O vacancy with added 2 Cl near the interface of SiO2 on Si(001) (model 2), 0.8 Å from interface 1 on the Si side; r2SCAN (remark: one site in one model; one charge is only metastable; the passivant doesn't stay bonded at the defect; includes a wider rearrangement of the stack; the same calculation in HSE06 missed its lab check); thermodynamic transition level ε(0/-2) relative to the Si valence band maximum: 1.49 eV
(V_O + F) complex near the interface of a HfO$_{2}$/SiO$_{2}$ stack on a Si(001) substrate (model 2), distance from interface 1 0.0 Å, within Si, upper (001) face adjoining SiO$_{2}$; HISS (remark: one site in one model; the same calculation in HSE06 missed its lab check); thermodynamic transition level ε(+1/-1) relative to the Si valence band maximum: 1.13 eV